Simulation summary

Calculations on an O atom (neighbours Ga at 1.81 Å (which has 4 O), Ga at 1.90 Å (4 O), In at 2.13 Å (6 O); 3.4 Å from the defect) at an O vacancy (charge 0; the missing O was bonded to 1 In and 2 Ga; nearest metals In at 1.5 Å, Ga at 1.9 Å, In at 3.2 Å, Ga at 3.2 Å and Ga at 3.4 Å) in indium gallium oxide (amorphous, 2 In per 1 Ga) with r2SCAN ΔSCF (remark: not checked against measurements; a learned potential made the glass; includes a lasting rearrangement of the glass) yield an oxygen 1s core-level binding energy minus its mean value in the film without defects of 0.27 eV.
With HSE06 ΔSCF on r2SCAN geometries, we obtain for a hydroxyl's O at an O vacancy holding two H (charge +2) in indium gallium oxide (amorphous, 1 In per 2 Ga) (remark: a learned potential made the glass; without the cell's charged background, about 0.2 eV higher per unit of positive charge; some sites aren't minima in HSE06; some sites include a lasting rearrangement of the glass) an average O 1s chemical shift from the mean oxygen binding energy in the defect-free film (8 sites) of 1.26 eV, an O 1s chemical shift with respect to the average O 1s binding energy in the defect-free film, lowest of 8 sites of 0.67 eV and an O 1s core-level binding energy shift relative to the O average in the defect-free film (maximum over 8 sites) of 1.97 eV.
With HSE06 ΔSCF on r2SCAN geometries, we obtain for an O atom (neighbours Ga at 1.85 Å (which has 5 O), Ga at 1.87 Å (4 O), Ga at 2.02 Å (5 O); 1.45 Å from the defect) at an O vacancy (charge +2; the missing O was bonded to 3 Ga; nearest metals Ga at 1.8 Å, Ga at 2.0 Å, Ga at 2.4 Å, Ga at 3.2 Å and Ga at 3.2 Å) in gallium zinc oxide (amorphous, 5 Ga per 1 Zn) (remark: not checked against measurements; a learned potential made the glass; without the cell's charged background, about 0.2 eV higher per unit of positive charge) an oxygen 1s core-level binding energy minus its mean value in the film without defects of 0.22 eV.
With r2SCAN ΔSCF on r2SCAN+rVV10 geometries, we obtain for an O atom (in C4H11O3Si; bonded to C and Si) of the adsorbed product of the step O-Si(OEt)3* + H2O → O-Si(OH)(OEt)2* + EtOH (earlier: Si(OEt)4 binds at O-H and loses OEt as EtOH) on InGaZnO4 (amorphous, 6.9 surface OH per nm²) (coverage 0.86 per nm²) (remark: not checked against measurements; one small patch, and a learned potential made the glass; the surface is metastable, as it has a lower form; the product may have lower forms) an O 1s XPS chemical shift with respect to gaseous tetraethyl orthosilicate (O bonded to C and Si) of -1.14 eV, an initial-state part of the O 1s shift (relative to O bonded to C and Si in gaseous Si(OEt)4) of -0.36 eV and a final-state (screening) part of the O 1s shift (relative to O bonded to C and Si in gaseous Si(OEt)4) of -0.78 eV.
With HSE06 ΔSCF on r2SCAN geometries, we obtain for an O atom (neighbours Ga at 1.84 Å (which has 4 O), In at 2.12 Å (5 O), In at 2.21 Å (6 O); 2.47 Å from the defect) at an O vacancy (charge 0; the missing O was bonded to 2 In and 2 Ga; nearest metals Ga at 1.7 Å, Ga at 1.8 Å, In at 2.0 Å, In at 2.4 Å and In at 3.5 Å) in amorphous In-Ga-Zn oxide (In:Ga:Zn = 3:2:1) (remark: not checked against measurements; a learned potential made the glass; includes a lasting rearrangement of the glass) an oxygen 1s core-level binding energy minus its mean value in the film without defects of 0.44 eV.
Calculations on an O atom (bonded to 3 Al at 1.73 to 1.82 Å; 4.3 Å from the defect's centre; 3.0 Å into the amorphous Al2O3 from the interface) at an O vacancy (charge +1; spin moment 1 μB; 0.5 Å into the amorphous Al2O3 from the interface) in a stack of amorphous ZrO2 on amorphous Al2O3 with PBEsol ΔSCF on HSE06 geometries (remark: atoms' shifts narrowly missed their lab check; one small model of the interface; the mean of any spin-split line; includes this model's interface dipole) yield an O 1s chemical shift from the average binding energy in the bulk-like region of the amorphous ZrO2 in the absence of the defect of 0.57 eV.
Calculations on an O atom (bonded to Ru, and to In of the surface; one of 2 alike) of intact adsorbed RuO4 on clean (110) surface of InP (coverage 0.68 per nm²) with r2SCAN ΔSCF on r2SCAN+rVV10 geometries (remark: not checked against measurements; partly dissociated, with a bond stretched by over 18%; at best metastable, as a reacted form is lower; less sure, as electrons probably drifted into a level that the hole pulls down) yield a chemical shift ΔE_b of the oxygen 1s binding energy relative to oxygen bonded to ruthenium in RuO4 vapour of -4.41 eV and an electronic relaxation part of the oxygen 1s XPS shift, referenced to O attached to Ru in RuO4 vapour of -2.62 eV.
With r2SCAN ΔSCF, we obtain for Ca on Al's site next to interstitial H in alpha-Al2O3 (space group R-3c) (charge 0, atom: O with 1 H at 0.98 Å, 3 Al at 1.91 to 2.14 Å and 1 Ca at 2.37 Å, 1.0 Å from the defect) (remark: such values missed their lab check) a ΔE_B(O 1s) relative to the perfect crystal of 1.95 eV, an O 1s BE shift due to initial-state effects, relative to the perfect lattice of 1.75 eV and a screening contribution to the O 1s binding-energy shift with respect to the pristine crystal of 0.20 eV.
Calculations on an O atom (in CH5OSi; bonded to H and Si; accepting an H bond from O) of the adsorbed product of the step O-SiHMe(OEt)* + H2O → O-SiHMe(OH)* + EtOH (earlier: SiHMe(OEt)2 binds at O-H and loses OEt as EtOH) on SiO2 (amorphous, 4.1 surface OH per nm²) (coverage 0.69 per nm²) with PBEsol ΔSCF on r2SCAN+rVV10 geometries (remark: not checked against measurements; one small patch, and a learned potential made the glass; the surface is metastable, as it has a lower form; the product may have lower forms) yield a XPS chemical shift of O 1s vs. O bonded to 2 H in H2O(g) of -1.21 eV.
Calculations on an O atom (neighbours Ga at 1.85 Å (which has 5 O), Zn at 1.97 Å (4 O), In at 2.20 Å (6 O), In at 2.58 Å (6 O)) in amorphous phase of In-Ga-Zn-O with 2:1:2 cation stoichiometry (defect-free, quenched sample 6) with HSE06 ΔSCF on r2SCAN geometries (remark: not checked against measurements; a learned potential made the glass) yield an oxygen 1s core-level binding energy minus its mean value in the film without defects of -0.45 eV.
Calculations on an O atom (neighbours Ga at 1.93 Å (which has 6 O), Ga at 1.98 Å (5 O), In at 2.24 Å (6 O), In at 2.27 Å (6 O)) in indium gallium oxide (amorphous, 3 In per 1 Ga) (defect-free, quenched sample 8) with HSE06 ΔSCF on r2SCAN geometries (remark: not checked against measurements; a learned potential made the glass) yield an oxygen 1s core-level binding energy minus its mean value in the film without defects of -0.20 eV.
Calculations on an O atom (bonded to 1 Si at 1.67 Å and 2 Hf at 2.11 to 2.30 Å; 5.2 Å from the defect's centre; 3.2 Å into the amorphous HfSiO4 from the interface) at an O vacancy (charge +2; 2.8 Å into the amorphous HfSiO4 from the interface) in a stack of Si(001)–HfSiO4 interface with PBEsol ΔSCF on HSE06 geometries (remark: atoms' shifts narrowly missed their lab check; one small model of the interface; a final state kept from drawing electrons into an empty level) yield an O 1s binding energy shift with respect to the same atom without the defect of 1.51 eV, an initial-state term of ΔE_B(O 1s) relative to the same atom in the defect-free model of 1.69 eV and a final-state component of the O 1s CLS vs. the same atom in the defect-free cell of -0.18 eV.
With r2SCAN ΔSCF, we obtain for a nearest-neighbor La_Hf–Ta_Hf pair in monoclinic HfO2 (space group No. 14) (charge 0, atom: O with 1 Ta at 1.96 Å and 2 Hf at 2.13 to 2.18 Å, 2.0 Å from the defect) (remark: such values missed their lab check) a ΔE_B(O 1s) relative to the same site in the perfect lattice of 0.40 eV, an O 1s core-level binding energy shift relative to the average over O sites in the perfect crystal of 0.16 eV, an O 1s initial-state CLS vs. the equivalent site in defect-free bulk of 0.55 eV and a final-state term of the O 1s CLS (referenced to the equivalent site in the defect-free bulk) of -0.15 eV.
Calculations on Ge on Ga's site next to interstitial H in β-Ga2O3 (space group C2/m) (charge 0, on the Ga site with 4 O at 1.84 to 1.87 Å, atom: O with 3 Ga at 1.85 to 1.95 Å, 2.3 Å from the defect) with r2SCAN ΔSCF (remark: such values missed their lab check) yield a ΔE_B(O 1s) relative to the same site in the perfect lattice of -0.22 eV, an O 1s core-level binding energy shift relative to the average over O sites in the perfect crystal of -0.45 eV, an O 1s initial-state CLS vs. the equivalent site in defect-free bulk of -0.17 eV and a final-state term of the O 1s CLS (referenced to the equivalent site in the defect-free bulk) of -0.05 eV.
With PBEsol ΔSCF on r2SCAN geometries, we obtain for an O atom (bonded to 2 Ta at 1.88 to 1.97 Å with an angle of 138°; 2.5 Å from the defect's centre; 4.1 Å into the amorphous Ta2O5 from the electrode's outer plane) at interstitial O (1.8 Å into the amorphous Ta2O5 from the electrode's outer plane) in a stack of TiN(001)/amorphous Ta2O5/TiN(001) with an excess of 5.2 O atoms nm⁻² (remark: atoms' shifts narrowly missed their lab check; one small model of the interface; includes a wider rearrangement of the stack) an O 1s binding energy shift with respect to the same atom without the defect of -0.51 eV, an initial-state term of ΔE_B(O 1s) relative to the same atom in the defect-free model of -0.42 eV and a final-state component of the O 1s CLS vs. the same atom in the defect-free cell of -0.09 eV.
With HSE06 ΔSCF on r2SCAN geometries, we obtain for an O atom (neighbours Ga at 1.81 Å (which has 4 O), Ga at 1.81 Å (4 O); 2.63 Å from the defect) at an O vacancy with one H 3.4 Å away (charge +1; as H on metal; the missing O was bonded to 2 Ga and 1 Zn; the metals nearest to the vacant site are Ga at 1.7 Å, Ga at 2.0 Å, Zn at 2.1 Å, Ga at 3.3 Å and Zn at 3.4 Å) in gallium zinc oxide (amorphous, 2 Ga per 1 Zn) (remark: not checked against measurements; a learned potential made the glass; without the cell's charged background, about 0.2 eV higher per unit of positive charge) an oxygen 1s core-level binding energy minus its mean value in the film without defects of -0.76 eV.
Calculations on an O atom (neighbours Zn at 1.95 Å (which has 4 O), Zn at 1.97 Å (4 O), Zn at 1.97 Å (4 O), Zn at 2.05 Å (6 O); 3.33 Å from the defect) at interstitial H (charge -1; as H on metal; nearest metals Zn at 1.6 Å, Zn at 1.9 Å, In at 2.2 Å, Zn at 3.0 Å and Zn at 3.1 Å) in amorphous In-Zn oxide (In:Zn = 1:3) with LAK ΔSCF on r2SCAN geometries (remark: not checked against measurements; a learned potential made the glass; usually not the lowest form at this charge; without the cell's charged background, about 0.2 eV higher per unit of positive charge) yield an oxygen 1s core-level binding energy minus its mean value in the film without defects of -0.44 eV.
Calculations on Si on Y's site next to a vacancy of O in cubic Y2O3 (space group Ia-3) (charge -1, on the Y site with 6 O at 2.25 to 2.33 Å, atom: O with 1 Si at 1.73 Å and 3 Y at 2.38 to 2.42 Å, 1.7 Å from the defect) with HSE06 ΔSCF on r2SCAN geometries (remark: such values missed their lab check) yield a ΔE_B(O 1s) relative to the perfect crystal of 0.57 eV.
Calculations on an O atom (bonded to O, and to 2 Pt of the surface) of intact adsorbed O2 on clean Pt(111) (coverage 0.94 per nm²) with RPBE ΔSCF on r2SCAN+rVV10 geometries (remark: not checked against measurements) yield a shift in O 1s core ionisation energy (binding energy plus adsorbate-free surface work function) relative to oxygen attached to 2 H in H2O gas of -2.94 eV.
Calculations on an O atom (bonded to 2 Si at 1.61 to 1.63 Å with an angle of 152°; 3.2 Å from the defect's centre; 0.4 Å into the amorphous SiO2 from the interface) at a regular Si-Si bond with added H (charge +1; 0.1 Å into the Si from the interface) in a stack of SiO2 on Si(001) with HSE06 ΔSCF (remark: atoms' shifts narrowly missed their lab check; one small model of the interface; the passivant doesn't stay bonded at the defect; the named bond stays whole, and another breaks) yield an O 1s chemical shift from the average binding energy in the bulk-like region of the amorphous SiO2 in the absence of the defect of -0.20 eV.
Calculations on an O atom (neighbours Zn at 1.93 Å (which has 2 O), Zn at 1.95 Å (4 O), Zn at 1.98 Å (4 O), Zn at 2.04 Å (4 O); 2.88 Å from the defect) at an O vacancy holding one H (charge -1; as H on metal; the missing O was bonded to 1 Ga and 3 Zn; nearest metals Zn at 1.5 Å, Ga at 1.7 Å, Zn at 2.0 Å, Zn at 2.3 Å and Ga at 3.4 Å) in amorphous In-Ga-Zn oxide (In:Ga:Zn = 1:3:6) with HSE06 ΔSCF on r2SCAN geometries (remark: not checked against measurements; a learned potential made the glass; metals trap two of the electrons, and in HSE06 such forms are almost never as stable as charge +1; without the cell's charged background, about 0.2 eV higher per unit of positive charge) yield an oxygen 1s core-level binding energy minus its mean value in the film without defects of -0.95 eV.
With r2SCAN ΔSCF on HSE06 geometries, we obtain for an O atom (bonded to 3 Al at 1.78 to 1.93 Å; 2.3 Å from the defect's centre; 4.3 Å into the amorphous Al2O3 from the interface) at an O vacancy (charge 0; 2.6 Å into the amorphous Al2O3 from the interface) in a stack of amorphous Al2O3 on β-Ga2O3(-201) (remark: atoms' shifts narrowly missed their lab check; one small model of the interface; the glass has partly ordered; includes this model's interface dipole) a ΔE_B(O 1s) relative to the mean line in defect-free β-Ga2O3 of -0.53 eV.
Calculations on an O atom (neighbours Ga at 1.89 Å (which has 4 O), Ga at 1.95 Å (5 O), Ga at 2.13 Å (5 O), In at 2.64 Å (6 O); 1.8 Å from the defect) at an O vacancy (charge +2; the missing O was bonded to 3 Ga; nearest metals Ga at 1.9 Å, Ga at 1.9 Å, Ga at 2.0 Å, Ga at 3.5 Å and Ga at 3.6 Å) in indium gallium oxide (amorphous, 1 In per 5 Ga) with LAK ΔSCF on r2SCAN geometries (remark: not checked against measurements; a learned potential made the glass; without the cell's charged background, about 0.2 eV higher per unit of positive charge) yield an oxygen 1s core-level binding energy minus its mean value in the film without defects of 0.39 eV.
With r2SCAN ΔSCF on HSE06 geometries, we obtain for an O atom (bonded to 1 C at 1.46 Å and 1 Si at 1.66 Å with an angle of 108°; 6.2 Å from the defect's centre; 1.0 Å into the amorphous SiO2 from the interface) at interstitial H (charge +1; 1.3 Å into the amorphous SiO2 from the interface) in a stack of 4H-SiC(1-100) with an overlayer of SiO2 (remark: atoms' shifts narrowly missed their lab check; one small model of the interface) an O 1s chemical shift from the average binding energy in the bulk-like region of the amorphous SiO2 in the absence of the defect of -0.30 eV.